DFT results

the reaction cyclo[CH2CH2CH2CH2CH2]* → cyclo[CH2CH2CH2CH2CH]* + H* on Al/Co-terminated CoAl(110) by rev-vdW-DF2 → breaking C-H bond distance at the TS 1.62 Å, TS imaginary mode frequency with a frozen slab (absolute value) 902 cm⁻¹, net Bader charge on the adsorbate in the activated complex -0.29 e, ZPE correction to the forward barrier -0.13 eV
the gas-phase dissociative ionization e⁻ + CFClI → CFI⁺ + Cl + 2 e⁻ by B2GP-PLYP-D3(BJ)//ωB97X-D3(BJ) (remark: not checked against measurements) → E_th (thermochemical, 0 K) 11.93 eV
1.56 at.% Ga-substituted Ge (Fd-3m, impurity density 6.8×10²⁰ cm⁻³), neutral dopants on a regular lattice, r2SCAN cell of the dopant-free crystal, SOC off, L valley used for the CBM by DFT (r2SCAN) (remark: not checked against measurements) → carrier group velocity at the Fermi surface divided by that of the pristine host band, corrected for the array's zone folding 1, unfolded spectral weight at the Fermi level 96 %, Ga-projected weight of the band at E_F 2.8 %, wavefunction weight of the undoped band on the replaced atom at k_F 1.6 %
gaseous FeBr(CO)2⁻, triplet, anion of: bromodicarbonyliron by ωB97X-D3(BJ) → iron–bromine distance 2.391 Å, Fe–C distance (center to ligand) 1.805 Å, Br-Fe-C bond angle 133 deg, angle subtended at Fe by two C atoms 95 deg
gas-phase abstraction Al(CH3CH(CH3)O)(CH3)2 + CH3 → Al(CH3C(CH3)O)(CH3)2 + CH4 by transition-state theory with Eckart tunneling on PW6B95-D3(BJ)//ωB97X-D3(BJ) → base-10 logarithm of the limiting high-pressure rate constant k_∞ in cm³ molecule⁻¹ s⁻¹ at 100 °C -15.8, base-10 logarithm of the limiting high-pressure rate constant k_∞ in cm³ molecule⁻¹ s⁻¹ at 200 °C -15.3, base-10 logarithm of the limiting high-pressure rate constant k_∞ in cm³ molecule⁻¹ s⁻¹ at 300 °C -14.9, base-10 logarithm of the limiting high-pressure rate constant k_∞ in cm³ molecule⁻¹ s⁻¹ at 400 °C -14.6
O interstitial in amorphous In-Ga-Zn-O (In:Ga:Zn = 1:1:2) by HSE06 (relaxed in HSE06) (remark: a learned potential made the glass; not checked against measurements, and a related check on crystals missed) → standard deviation over sites of the effective correlation energy U 0.31 eV
CH2NH* on Si-terminated NiSi2(111) by rev-vdW-DF2 → shortest C–Si bond length between adsorbate and surface 1.99 Å, shortest N–Si bond length between adsorbate and surface 1.77 Å, longest C–H bond in the adsorbed species 1.11 Å, C-N bond length of the adsorbed species 1.47 Å, N-H bond length of the adsorbed species 1.02 Å
Ti(CH3)Cl2–TiSi2(131) adsorption system (Strukturbericht C54 substrate, Si/Ti termination, Miller indices in the a < b < c setting) by optB88-vdW//rev-vdW-DF2 (remark: the same calculation in rev-vdW-DF2 missed its lab check) → ΔE_form (ref. Ti(s), CH4(g), HCl(g), H2(g)) -5.15 eV
SiHBr* → SiH* + Br* on Si-terminated TiSi(210) (b < c < a) by rev-vdW-DF2 → breaking Si-Br bond distance at the TS 2.94 Å, TS imaginary mode frequency with a frozen slab (absolute value) 45 cm⁻¹, net Bader charge on the adsorbate in the activated complex -0.71 e, ZPE correction to the forward barrier -0.03 eV
O-deficient, La-doped monoclinic HfO2 (P21/c), 6.25% of cation sites holding La and 1.56% of O sites empty for charge neutrality, epitaxially strained to the (001) plane of the polar phase at +2% biaxial strain, in its own lowest-energy orientation, single Hf30La2O63 SQS by r2SCAN+rVV10 → density ρ 9.828 g cm⁻³, ω_eff of the polar phonons 322 cm⁻¹
pristine copper (111) substrate, N atom (bonded to C) of intact adsorbed CN, surface concentration Γ = 1.14 nm⁻² by r2SCAN ΔSCF on r2SCAN+rVV10 geometries (remark: not checked against measurements) → XPS chemical shift of N 1s vs. N bonded to 3 H in NH3(g) (adsorbate-free surface work function added) -4.21 eV, initial-state N 1s CLS vs N bonded to 3 H in NH3(g), after adding Φ of the adsorbate-free surface 0.82 eV, screening contribution to the N 1s binding energy shift with respect to N bound to 3 H in gaseous NH3, with the work function of the adsorbate-free surface added -5.03 eV
amorphous Ga2O3, O atom (bonded to 3 Ga; 2.83 Å from the defect) at an O vacancy holding one H (charge -1; as H on metal; the missing O was bonded to 3 Ga; nearest metals Ga at 1.3 Å, Ga at 1.6 Å, Ga at 2.6 Å, Ga at 3.5 Å and Ga at 3.5 Å) by HSE06 on r2SCAN geometries (remark: such values missed their lab check; a learned potential made the glass; metals trap two of the electrons, and in HSE06 such forms are almost never as stable as charge +1) → C_Q(¹⁷O) 5.55 MHz
gaseous SbH2(NCO), name: dihydrido(isocyanato)antimony by ωB97M-V//ωB97X-D3(BJ) (remark: not checked against measurements) → VIE 9.81 eV, adiabatic ionisation energy 9.42 eV, adiabatic electron affinity (AEA) 0.85 eV, vertical detachment energy of the anion 2.22 eV
initially bare Al(100), after adsorbing 0.8 F per nm², removal of one surface atom as AlF(g), 1.27 nm² cell by RPBE//r2SCAN+rVV10 (remark: not checked against measurements; an upper bound) → ΔE_removal at the most favorable site found, with any ligands drawn from the surface 1.59 eV
cleavage of the Ta(SiH3)F3–F bond in gas-phase Ta(SiH3)F4 by ωB97M-V//ωB97X-D3(BJ) (remark: not checked against measurements) → bond dissociation energy at 0 K 5.95 eV
ruthenium metal in P63/mmc, vacancy-mediated jump of one Rh solute atom into an adjacent vacant Ru site, jump distance 2.64 Å, fractional displacement (0.33, 0.67, 0.5) by DFT (r2SCAN) (remark: not checked against measurements) → activation barrier for the jump 2.30 eV
molybdenum in Im-3m, Ru solute substituting for Mo at the screw dislocation with Burgers vector 1/2⟨111⟩, b = 1/2⟨111⟩, line direction ⟨111⟩, defect spacing of 8.1 Å along the line by DFT (PBEsol) → nearest-neighbor distance of Ru at the dislocation core 2.63 Å, net charge of Ru at the dislocation core from Löwdin population analysis 0.11 e, separation between the most favourable binding site and the centre of the dislocation core 1.6 Å, Voronoi excess volume of its most favourable core site before segregation 3.3 %
gaseous GaMe2(CF3), name: dimethyl(trifluoromethyl)gallium by ωB97M-V//ωB97X-D3(BJ) → gallium 4p content of the orbital containing the added electron in the relaxed negative ion 54 %, gallium 4s content of the orbital containing the added electron in the relaxed negative ion 18 %, carbon 2p content of the orbital containing the added electron in the relaxed negative ion 9 %, hydrogen 1s content of the orbital containing the added electron in the relaxed negative ion 6 %, share of the attached electron's orbital in the relaxed anion not accounted for by the isolated atoms' occupied shells 9 %, RMS radius of the excess-electron orbital in the relaxed anion 2.1 Å
loss of one H atom from adsorbed CH3CH2CH2CH to the Ir(211) surface, leaving CH3CH2CH2C* and H* by optB88-vdW//rev-vdW-DF2 (remark: the same calculation in rev-vdW-DF2 missed its lab check) → E_TS − E_IS, with the adsorbed reactant as initial state 0.39 eV
amorphous InGaZnO4 (cooled at 270 K/ps), H atom (of a hydroxyl; nearest O at 0.982 and 1.71 Å; its O has Ga at 1.85 Å (which has 4 O), Ga at 1.99 Å (5 O)) at interstitial H (charge +1; as a hydroxyl; nearest metals Ga at 2.3 Å, Zn at 2.5 Å, Zn at 2.6 Å, Ga at 2.6 Å and Zn at 2.8 Å) by DFT (r2SCAN) (remark: such values missed their lab check, which had only other elements; a learned potential made the glass; includes a lasting rearrangement of the glass) → C_Q(²H) 0.233 MHz, η (EFG) 0.12
the aqueous half-reaction [MoO2(H2O)4]²⁺ + e⁻ ⇌ [MoO(OH)2(H2O)3]⁺ by ωB97M-V/C-PCM//B3LYP-D4 with no outer waters and a literature proton hydration energy (remark: the same calculation in ωB97M-V/SMD missed its lab check) → standard electrode potential relative to the standard hydrogen electrode (SHE) 1.61 V
B2 IrLu in Pm-3m, after r2SCAN structural relaxation by r2SCAN + spin-orbit coupling + Boltzmann transport with a constant mean free path (remark: the same calculation in r2SCAN missed its lab check; the mean Hall coefficient's sign depends on the scattering that is assumed) → single-band carrier concentration at 295 K from the absolute value of the mean R_H 1.90 ×10²² cm⁻³, carrier Hall mobility normalised to a mean free path of 1 nm at 295 K 1.14 cm² V⁻¹ s⁻¹
electron ionization of gaseous Ru(CO)(N2) with neutral loss of Ru(N2) to leave CO⁺ and 2 free electrons by r2SCAN-D4//ωB97X-D3(BJ) (remark: not checked against measurements) → E_th (thermochemical, 0 K) 16.38 eV
YF3 surface with (010) orientation, ligand transfer F* + SiCl4 → Cl* + SiFCl3, which hands Cl to a top Y atom (originally bonded to 8 F), surface unit cell of 1.66 nm² by RPBE//r2SCAN+rVV10 (remark: r2SCAN+rVV10 missed its lab check on barriers) → reaction barrier with respect to the adsorbed reactant 1.02 eV, transition state energy with respect to the separated reactants 1.40 eV, energy barrier of the back reaction from the adsorbed products 1.08 eV, maximum energy climb along the path through desorption, from any state to a later one 1.40 eV